{"formula": "aqueous cleavage of the Si-N bond of Si(NH2)3-NHSiH3 (a cluster model of silicon nitride) by NH2OH (by its O)", "case": "3 further explicit waters, etchant at 1 mol/L, associative path", "xc": "LC-ωPBE-D3(BJ)/SMD//B3LYP-D4", "remark": "this method missed its lab check", "Gibbs free energy of the reactant complex relative to the separated reactants at 25 °C [kJ/mol]": 11.9, "activation free energy ΔG‡ from the isolated reactants to TS1 at 25 °C (H transfer with formation of the Si-O bond) [kJ/mol]": 66.6, "ΔG(INT1, adduct) at 25 °C relative to separated reactants [kJ/mol]": -2.5, "free energy of intermediate 2 (an adduct) with respect to the isolated reactants at 25 °C [kJ/mol]": 47.5, "Gibbs energy ΔG at 25 °C of transition state 3 (silicon–nitrogen bond cleavage accompanied by hydrogen transfer) referenced to infinitely separated reactants [kJ/mol]": 55.2, "ΔG(separated reactants → product complex) at 25 °C [kJ/mol]": -24.1}
{"formula": "aqueous cleavage of the Si-O bond of Si(OH)-O at a corner of the cage Si4O6, whose other corners bear H (a cluster model of SiO2) by water", "case": "3 further explicit waters, in pure water, associative path", "xc": "ωB97M-V/SMD//B3LYP-D4", "remark": "this method missed its lab check", "electronic energy of the post-reactive complex measured from the reactants at infinite separation [kJ/mol]": -100.1}
{"formula": "a-InGaZnO4 at a low density of 5.24 g/cm³", "case": "11 O atoms (those within 4 Å of the defect) at an O vacancy (charge +2; the missing O was bonded to 1 Ga and 3 Zn; nearest metals Zn at 1.8 Å, Ga at 2.0 Å, Zn at 2.8 Å, Zn at 2.8 Å and In at 3.5 Å)", "xc": "DFT-r2SCAN", "remark": "not checked against measurements; a learned potential made the glass; includes a lasting rearrangement of the glass; without the cell's charged background, about 0.2 eV higher per unit of positive charge", "average initial-state O 1s core-level binding energy shift relative to the same atoms in the defect-free structure [eV]": 0.06}
{"formula": "an isolated pair of neutral Cs and Pb atoms", "case": "lowest electronic state found, relative to the separate atoms", "xc": "scalar-relativistic CCSD(T)", "remark": "not checked against measurements; lacks spin-orbit coupling, which matters here", "pair interaction energy at an interatomic distance of 1.2 Å [eV]": 174.0, "pair interaction energy at an interatomic distance of 1.3 Å [eV]": 118.9, "pair interaction energy at an interatomic distance of 1.4 Å [eV]": 82.66, "pair interaction energy at an interatomic distance of 1.5 Å [eV]": 58.21, "pair interaction energy at an interatomic distance of 1.6 Å [eV]": 41.32, "pair interaction energy at an interatomic distance of 1.8 Å [eV]": 21.04}
{"formula": "non-crystalline In-Ga oxide of metal composition In:Ga = 1:1", "case": "O atom (bonded to 1 In and 2 Ga; 3.19 Å from the defect) at an O vacancy holding one H (charge -1; as H on metal; the missing O was bonded to 2 In and 1 Ga; nearest metals Ga at 1.7 Å, In at 2.3 Å, In at 2.4 Å, Ga at 3.1 Å and In at 3.2 Å)", "xc": "DFT-r2SCAN", "remark": "not checked against measurements; a learned potential made the glass; metals trap two of the electrons, and in HSE06 such forms are almost never as stable as charge +1; without the cell's charged background, about 0.2 eV higher per unit of positive charge; with the core hole its sign may differ", "initial-state ΔBE(O 1s) vs. the O mean in the defect-free film [eV]": 0.07, "O 1s binding energy shift in the initial-state approximation, relative to the same atom without the defect [eV]": 0.01}
{"formula": "an isolated pair of neutral Cr and In atoms", "case": "lowest electronic state found, relative to the separate atoms", "xc": "scalar-relativistic r2SCAN", "remark": "not checked against measurements", "pair interaction energy at an interatomic distance of 2 Å [eV]": 1.944, "pair interaction energy at an interatomic distance of 2.2 Å [eV]": 0.295, "pair interaction energy at an interatomic distance of 2.4 Å [eV]": -0.478, "pair interaction energy at an interatomic distance of 2.6 Å [eV]": -0.897}
{"formula": "amorphous In-Ga-Zn-O (In:Ga:Zn = 2:1:2)", "case": "O atom (bonded to 2 In and 1 Zn; 3.95 Å from the defect) at interstitial H (charge +1; as a hydroxyl; nearest metals In at 2.5 Å, In at 2.7 Å, In at 2.8 Å, Zn at 2.8 Å and In at 2.9 Å)", "xc": "LAK on r2SCAN geometries", "remark": "such values missed their lab check; a learned potential made the glass; includes a lasting rearrangement of the glass; the sign means little, as η is near 1", "¹⁷O C_Q [MHz]": -5.34}
{"formula": "bare β-Si3N4(0001)", "case": "etch step CHF3(g) → CHF (on 1 N) + 2 F (each on 1 Si), with the surface's Si-N parted (CHF3 breaking its C-F bond), 1.50 nm² cell", "xc": "transition-state theory on r2SCAN+rVV10", "remark": "not checked against measurements; the surface is metastable, as it has a lower form", "log10(k/s⁻¹) for barrier crossing from the start of the reaction path at 25 °C": 10.4, "log10(k/s⁻¹) for barrier crossing from the start of the reaction path at 250 °C": 11.5, "log10(k/s⁻¹) for barrier crossing from the start of the reaction path at 600 °C": 12.0}